Crystal & Symmetry & Theory & Remark & Result \\
\hline
R-3m PdCoO2(0001) on Cm B4C(010) & - & r²SCAN+rVV10 & - & shortest distance across 1.40 Å; interface dipole 3.23 eV \\
potassium hydride (110)/RbDyO$_2$(10-14) & - & r²SCAN+rVV10 with HSE06 band edges & 4f levels left out & valence offset (film less substrate) -0.253 eV; conduction offset (film less substrate) -0.783 eV \\
titanium trialuminide (112) on monoclinic alumina(100) & - & r²SCAN+rVV10 & - & shortest distance across 2.17 Å; interface dipole 0.583 eV \\
Al$_{0.1875}$Ga$_{0.8125}$N/aluminum nitride heterostructure, pseudomorphic on Al$_{0.1875}$Ga$_{0.8125}$N(0001) & - & HSE06 + spin-orbit coupling & - & electron barrier from the first layer into the second 1.14 eV; calculated first layer's gap 3.60 eV; calculated second layer's gap 5.18 eV \\
Ca$_3$LaAu$_2$ & Pmc2$_1$ & r²SCAN & - & bulk modulus 34 GPa \\
HfZr2N & Cmc21 & r²SCAN & - & volume 17.9 Å³/atom \\
Al$_{0.4375}$Ga$_{0.5625}$As/Zn$_{0.125}$Mg$_{0.875}$S$_{0.5625}$Se$_{0.4375}$ heterostructure, pseudomorphic on In$_{0.6875}$Al$_{0.3125}$P(110) & - & HSE06 + spin-orbit coupling & this method failed a lab check: barrier for electrons & electron barrier from the first layer into the second 0.158 eV \\
indium monosulfide (010)/tin monosulfide (100) & - & r²SCAN+rVV10 with HSE06 band edges & - & valence offset (film less substrate) 0.217 eV; conduction offset (film less substrate) 0.876 eV \\